Calculations on an O atom (bonded to 3 In and 1 Zn; 3.87 Å from the defect) at two interstitial H from a split H2 (charge 0; as one H on metal and a hydroxyl; the metals nearest to either H are Zn at 1.6 Å, In at 2.7 Å, In at 2.8 Å, Zn at 2.8 Å and In at 3.1 Å) in amorphous In-Ga-Zn oxide (In:Ga:Zn = 2:1:2) with HSE06 on r2SCAN geometries (remark: such values missed their lab check; a learned potential made the glass) yield a C_Q (e²qQ/h) of ¹⁷O of 2.24 MHz.
Calculations on the gas-phase dissociative ionization e⁻ + Hdmamp → CH3C(CH2)(CH3)OH + NMe2⁺ (rearranged) + 2 e⁻ (parent molecule: 1-dimethylamino-2-methyl-2-propanol) with B2GP-PLYP-D3(BJ)//ωB97X-D3(BJ) (remark: this method's mean absolute error is over its lab check's limit) yield an Eth (thermochemical, 0 K) of 9.02 eV.
With DD-PBE0 on HSE06 geometries, we obtain for Al on Hf's site next to La on Hf's site in HfZrO4 (Pc) (polar orthorhombic phase, Hf and Zr in alternate (001) planes, charge -1, spin 1/2, about C1 symmetry, nucleus: O with 2 Hf at 2.05 to 2.13 Å and 1 Zr at 2.17 Å, 4.86 Å from the atom with the most spin) (remark: this charge is never the stable one) a ¹⁷O isotropic hyperfine coupling constant of -3.54 MHz, an electron–nuclear dipolar coupling constant T for ¹⁷O (A∥ = A_iso + 2T) of -3.50 MHz, a ¹⁷O quadrupole coupling constant of 1.26 MHz and a spin-up minus spin-down electron count in the atom's Voronoi cell of 0.020 electrons.
Calculations on substitutional N on the Se site (NSe) in ordered GeSe0.75S0.25 (P-1) (ordered alloy, Wyckoff site 2i with 3 Ge neighbors at an average distance of 2.56 Å, chemical potentials of the pure elements) with hybrid DFT (HSE06) (remark: a lower state may be missing; not checked against measurements) yield an E_form (EF at midgap) of 1.57 eV, a defect charge state q (EF at midgap) of -1 e, a formation energy at the VBM for charge state 0 of 2.19 eV and a formation energy at the VBM for charge state -1 of 2.30 eV.
Calculations on In(OH)F(H2O)–NHIn(OH)2(H2O) in aqueous solution (starting species, no attack yet on the dash-marked bond) with ωB97M-V/SMD//B3LYP-D4 yield a bond order (Wiberg) of the In–N linkage to the departing fragment of 0.48, an IAO partial charge of the central In of 1.67 e, an intrinsic atomic orbital (IAO) charge of the departing nitrogen of -1.01 e, an energy of the highest occupied molecular orbital of -10.740 eV and a lowest virtual orbital energy εL (possibly a diffuse state) of -0.100 eV.
With harmonic transition-state theory on RPBE//rev-vdW-DF2, we obtain for the reaction Ru(CH2CHCH2)2(cod)* → Ru(CH2CHCH2)2* + cod* on Ru(0001) precovered with 7.5 CO per nm² (1.59 nm² cell, cod: 1,5-cyclooctadiene) (remark: only an estimate, as no saddle converged; may be too fast, as any rise to the separated fragments isn't counted) a log10(reaction probability per collision from the gas) at 300 °C, site blocking by the layer ignored of -43.6.
With DD-r2SCAN, we obtain for Pd on Al's site in wurtzite AlN (P63mc) (net spin 2 μB at charge -1 and 1 μB at charge -2) (remark: from an extrapolated curve; such barriers missed their lab check, and real ones can be far lower) a ΔEb for electron capture, q = -1 (classical, from potential energy curves along the configuration coordinate) of 1.69 eV.
Calculations on aqueous Ge-O scission with F⁻ as the etching species (Ge(SiH3)3-OH cluster for SiGe) (3 added explicit waters, c(etchant) = 1 mol/L, along the associative path) with ωB97M-V/SMD//B3LYP-D4 (remark: this method missed its lab check; the change with temperature is unreliable; rough, as its top isn't a saddle) yield an overall free-energy barrier ΔG‡ (80 °C, largest climb from the reactants or any earlier minimum) of 91.2 kJ mol⁻¹ and a log10 of the per-bond transition state theory rate in s⁻¹ at 80 °C in 1 M etchant of -0.6.
Calculations on an O atom (bonded to 2 In and 1 Ga; 2.62 Å from the defect) at interstitial H (charge -1; as H on metal; nearest metals Ga at 1.7 Å, In at 1.9 Å, Ga at 2.8 Å, Ga at 3.0 Å and Ga at 3.0 Å) in a-In–Ga–Zn–O with cation ratio In:Ga:Zn = 2:3:1 with DFT (r2SCAN) (remark: not checked against measurements; a learned potential made the glass; usually not the lowest form at this charge; without the cell's charged background, about 0.2 eV higher per unit of positive charge; with the core hole its sign may differ) yield an initial-state O 1s core-level binding energy shift relative to the O average in the defect-free film of 0.23 eV and an O 1s binding energy shift without final-state effects, relative to the same atom in the absence of the defect of 0.19 eV.
With DFT (r2SCAN), we obtain for an ordered alloy with B substituting for 1 of 8 In atoms in InP (indium phosphide) (F-43m) (F-43m In7BP8 cell, zero net charge, [111] tensile loading, transverse and shear stresses relaxed) an elastic strain energy per atom under a tensile strain of 1% of 0.9 meV atom⁻¹, an elastic strain energy per atom under a tensile strain of 2.5% of 5.4 meV atom⁻¹, an elastic strain energy per atom under a tensile strain of 3.8% of 11.9 meV atom⁻¹, an elastic strain energy per atom under a tensile strain of 4.4% of 16.0 meV atom⁻¹ and an elastic strain energy per atom under a tensile strain of 5% of 20.6 meV atom⁻¹.
Calculations on a surface Ga atom (bonded to 3 N, and to N of the adsorbate; level with the adsorbate-free surface's top heavy atom; Ga-N 1.92 to 1.96 Å, Ga-adsorbate N 1.96 Å) beside intact adsorbed Sn(NMe2)4 on bare, unpassivated (10-10) GaN (surface concentration Γ = 1.01 nm⁻²) with PBEsol ΔSCF on r2SCAN+rVV10 geometries (remark: its lab check passed, but had no case like this) yield a Ga 2p3/2 binding energy shift relative to the substrate peak of 0.36 eV.
Calculations on the reaction La-O-H* + LaCp3 → La-O-La(C5H5)2* + CpH (next cycle's ligand exchange; following O-H* + LaCp3 → O-La(C5H5)2* + CpH and then O-La(C5H5)2* + H2O → O-La(C5H5)(OH)* + CpH and then O-La(C5H5)(OH)* + H2O → O-La(OH)2* + CpH; the grafted La is bonded to two O and two OH of the surface) on α-cristobalite SiO2(101) with a single-silanol density of 4.9 nm⁻² (slab area 1.63 nm² per cell) with r2SCAN+rVV10 (remark: the reference surface relaxed to a lower form; the starting fragment isn't quite the equation's) yield a zero-point correction to the barrier height measured from the adsorbed reactants of -0.16 eV, a vibrational zero-point contribution to the saddle-point energy relative to the reactants at infinite separation of -0.13 eV, a ΔZPE_ads (pre-reaction state) of 0.02 eV and a zero-point contribution to the reaction energy, with reactants and products each at infinite separation of -0.06 eV.
Calculations on an O atom (bonded to 1 In and 3 Zn; 3.62 Å from the defect) at an O vacancy holding one H (charge -1; as H on metal; the missing O was bonded to 4 Zn; nearest metals Zn at 1.8 Å, Zn at 1.8 Å, Zn at 2.0 Å, Zn at 2.1 Å and Zn at 2.9 Å) in amorphous In-Zn oxide (In:Zn = 1:2) with DFT (r2SCAN) (remark: not checked against measurements; a learned potential made the glass; it may ionize in a larger cell; metals trap two of the electrons, and in HSE06 such forms are almost never as stable as charge +1; without the cell's charged background, about 0.2 eV higher per unit of positive charge; with the core hole its sign may differ) yield an initial-state O 1s core-level binding energy shift relative to the O average in the defect-free film of -0.11 eV and an O 1s binding energy shift without final-state effects, relative to the same atom in the absence of the defect of 0.00 eV.
With TASK on r2SCAN+rVV10 geometries, we obtain for a metal–ferroelectric–metal stack (P4mm PbZr0.5Ti0.5O3 (001) film, TiN (001) electrodes, short-circuited) (17 cation planes thick, ending in (Zr,Ti)O2, ordered alloy, rock-salt TiN strained to fit the film, abrupt single-domain model) (remark: not checked against measurements; the electrode is strained by up to 5.5%; carriers spilled into the film in r2SCAN+rVV10, so barriers and fields reflect a pinned band edge, not the interface) an electric field in the film perpendicular to the interfaces (positive in the polarisation direction) of -2.0 MV/cm.
With DFT (r2SCAN), we obtain for C interstitial migration in TiSi2 (titanium silicide) (Cmcm) (highest TS for [001] diffusion, C coordination: 3 Si + 1 Ti) a d_min(C-Si) of 1.78 Å, a d_min(C-Ti) of 1.91 Å, a distance between the C atom and the closest Si site of the perfect lattice of 1.29 Å and a jump length of C of 1.09 Å.
Calculations on gaseous Hf(NH2)(NMe2) (name: amido(dimethylamido)hafnium) with G0W0@ωB97X-D3(BJ)//ωB97X-D3(BJ) (remark: not checked against measurements) yield a BE of occupied level 13 (levels counted from the highest, degeneracies grouped) of 27.3 eV.
With r2SCAN on HSE06 geometries, we obtain for the Mg–C complex (MgHf–CO) in monoclinic HfO2 (charge +1, spin 1/2, on the O site with 3 Hf at a mean 2.08 Å, about C1 symmetry, nucleus: O with 3 Hf at 2.08 to 2.23 Å and 1 Mg at 2.10 Å, 3.12 Å from the atom with the most spin) a ¹⁷O quadrupole coupling constant of 1.42 MHz and a spin-up minus spin-down electron count in the atom's Voronoi cell of 0.024 electrons.
Calculations on wurtzite AlN with 25% Be and 25% Hf on the cation sublattice (no applied stress, one quasirandom Al24Be12Hf12N48 supercell, single-domain homogeneous reversal by way of the h-BN-type structure) with r2SCAN+rVV10 yield a volume per cation at the transition state of 20.96 Å^3, a c/a (TS) of 1.313 and a theoretical energy band gap (at the transition state) of 0.95 eV.
Calculations on Au on Si's site next to N on Si's site in diamond cubic Si (Fd-3m) (net spin 2 μB at charge 0 and 1 μB at charge -1) with DFT (r2SCAN) (remark: the spin is unsure) yield a configuration coordinate displacement ΔQ for the 0/-1 transition of 2.19 amu^½ Å and a peak atomic displacement for the 0/-1 charge-state pair of 0.11 Å.
Calculations on the reaction O-Sn(OMe)3* + H2O → O-Sn(OH)(OMe)2* + MeOH (co-reactant's ligand exchange; following O-H* + Sn(OMe)4 → O-Sn(OMe)3* + MeOH; the grafted Sn is bonded to two O and one OH of the surface) on hydroxylated (010) surface of β-Ga2O3 with terminal and bridging OH densities of 5.8 and 5.8 nm⁻², respectively (periodic surface cell, 1.37 nm²) with transition-state theory on HSE06-D3(BJ)//r2SCAN+rVV10 (remark: r2SCAN+rVV10 missed its lab check on barriers) yield a log10 of the reaction rate per free site in s⁻¹ from the gas at 1 Torr and 100 °C of -5.5, a log10 of the reaction rate per free site in s⁻¹ from the gas at 1 Torr and 200 °C of -4.1, a log10 of the reaction rate per free site in s⁻¹ from the gas at 1 Torr and 300 °C of -3.1, a log10 of the reaction rate per free site in s⁻¹ from the gas at 1 Torr and 400 °C of -2.4, a log10(k/s⁻¹) from the adsorbed state at 100 °C of -2.9 and a log10(k/s⁻¹) from the adsorbed state at 200 °C of 0.3.
Calculations on a Zn atom (neighbours O at 1.91, 1.94, 1.98 and 2.14 Å; nearest metal Ga at 2.76 Å; 2.2 Å from the defect) at interstitial H (charge +1; as a hydroxyl; nearest metals Zn at 2.2 Å, Zn at 2.5 Å, Ga at 2.7 Å, Zn at 2.7 Å and Ga at 2.8 Å) in amorphous Ga-Zn oxide (Ga:Zn = 1:1) with HSE06 ΔSCF on r2SCAN geometries (remark: not checked against measurements; a learned potential made the glass; includes a lasting rearrangement of the glass; without the cell's charged background, about 0.2 eV higher per unit of positive charge) yield a Zn 2p BE shift vs. mean Zn BE of the defect-free film of 0.25 eV.
Calculations on Al on Zr's site next to Cl on O's site in monoclinic ZrO2 (P21/c) (charge +1, spin 1/2, on the O site with 3 Zr at a mean 2.09 Å, about C1 symmetry, nucleus: O with 3 Zr at 2.06 to 2.17 Å, 2.65 Å from the atom with the most spin) with r2SCAN on HSE06 geometries (remark: this charge is never the stable one; the sign means little, as η is near 1) yield a ¹⁷O quadrupole coupling constant of -0.96 MHz.
Calculations on a surface O atom (bonded to H and Ge, and to Ga of the adsorbate; 0.1 Å below the adsorbate-free surface's top heavy atom) beside the adsorbed product of the step O-H* + GaMe3 → O-GaMe2* + CH4 on Ge(100)-(2×1), with one OH and one H on each dimer, and every OH on the same side of the row (coverage 0.78 per nm²) with HSE06 ΔSCF on r2SCAN+rVV10 geometries (remark: its lab check passed, but had no case like this; the product may have lower forms) yield an O 1s binding energy (referenced to the vacuum level of the adsorbate-free surface, calibrated to one measured line) of 536.89 eV.
Calculations on the reaction CH3OH* → CH3* + OH* on Rh(211) precovered with 2.8 CH2CHCH2 per nm² (1.07 nm² cell) with RPBE//rev-vdW-DF2 yield a reverse reaction barrier with respect to separately adsorbed products of 1.88 eV, a saddle-point energy with respect to the gaseous reactant of 2.16 eV and a coverage-induced shift of the transition-state energy from its clean-surface value, both relative to the gas phase of 0.77 eV.
Calculations on a Zn atom (bonded to 4 O; 3.49 Å from the defect) at an O vacancy holding one H (charge -1; as H on metal; the missing O was bonded to 1 In and 2 Ga; nearest metals Ga at 1.9 Å, Ga at 2.0 Å, In at 2.3 Å, In at 3.0 Å and Zn at 3.5 Å) in a-In–Ga–Zn–O with cation ratio In:Ga:Zn = 2:1:1 with DFT (r2SCAN) (remark: not checked against measurements; a learned potential made the glass; it may ionize in a larger cell; metals trap two of the electrons, and in HSE06 such forms are almost never as stable as charge +1; without the cell's charged background, about 0.2 eV higher per unit of positive charge; with the core hole its sign may differ) yield an initial-state Zn 1s core-level binding energy shift relative to the Zn average in the defect-free film of 0.02 eV and a Zn 1s binding energy shift without final-state effects, relative to the same atom in the absence of the defect of -0.30 eV.
Calculations on N on the Si site near the interface of SiO2 on Si(001) (1.5 Å deep in the Si from interface 2, site with 2 O and 2 Si bonds) with TASK (remark: one site in one model; a nearby site is lower; a lower state of another sort isn't counted; includes a wider rearrangement of the stack; its rebonding leaves an atom further out short of a bond; the same calculation in HSE06 missed its lab check) yield a 0/-1 CTL with respect to the VBM of Si of 0.22 eV.
With r2SCAN-D4//ωB97X-D3(BJ), we obtain for the reactant complex (RC) of the protolysis Al(C2H5)Cl2(g) + HCl(g) → AlCl3(g) + C2H6(g) (S = 0) (remark: not checked against measurements) an enthalpy at 298 K with respect to the infinitely separated reactants of -31.5 kJ mol⁻¹.
Calculations on gaseous SiF3(O2CH) (name: trifluoro(formato)silane) with G0W0@ωB97X-D3(BJ)//ωB97X-D3(BJ) (remark: not checked against measurements) yield a BE of occupied level 11 (levels counted from the highest, degeneracies grouped) of 20.5 eV, a BE of occupied level 12 (levels counted from the highest, degeneracies grouped) of 23.0 eV, a BE of occupied level 13 (levels counted from the highest, degeneracies grouped) of 32.5 eV, a BE of occupied level 14 (levels counted from the highest, degeneracies grouped) of 35.0 eV, a BE of occupied level 15 (levels counted from the highest, degeneracies grouped) of 38.4 eV and a BE of occupied level 16 (levels counted from the highest, degeneracies grouped) of 39.2 eV.
With CCSD(T)//ωB97X-D3(BJ), we obtain for the gas-phase ligand exchange SnCl2 + Ga(CH3)3 → Sn(CH3)Cl + Ga(CH3)2Cl (remark: not checked against measurements) a ΔH_rxn at 298 K of 5.2 kJ mol⁻¹.
With hybrid DFT (HSE06), we obtain for the Zr–C complex (ZrAl–CAl) in corundum (Al2O3) (charge -1, spin 1/2, about C1 symmetry, nucleus: C with 1 O at 1.28 Å and 1 Zr at 2.24 Å, part of the defect and with the most spin) (remark: this charge is never the stable one) a ¹³C Fermi contact term a of 189 MHz, an anisotropic ¹³C HFC A_aniso (A∥ = A_iso + 2A_aniso) of 79.7 MHz, a spin-up minus spin-down electron count in the atom's Voronoi cell of 0.689 electrons, a Ns↑ − Ns↓ in the atom's PAW sphere of 0.038 electrons and a p-orbital spin population in the atom's PAW sphere of 0.394 electrons.
Calculations on an ordered monolayer of the alcohol C12H26O (R-OH → RO* + ½ H2, R = dodecyl) on pristine (110) face of NiAl (areal density 3.46 nm⁻², 2-molecule supercell) with optB88-vdW on rev-vdW-DF2 geometries (remark: not checked against measurements) yield a monolayer formation energy per molecule from the uncoated substrate and the vapor (negative values favorable) of -2.26 eV.
With r2SCAN+rVV10, we obtain for polar orthorhombic (Pca21) Hf0.5Zr0.5O2 with Ba on 3.12% of the cation sites and compensating vacancies on 1.56% of the O sites ((001) film at +2% biaxial strain, one quasi-random Zr16Hf15BaO63 cell, uniform polarization reversal with the polar and spacer layers swapping roles) (remark: not checked against measurements) an energy of the polarization-reversed state with respect to the starting state, for a fixed dopant arrangement of 17.5 meV per formula unit and a spontaneous polarization Ps (half the switched charge along c) of 41.5 μC/cm2.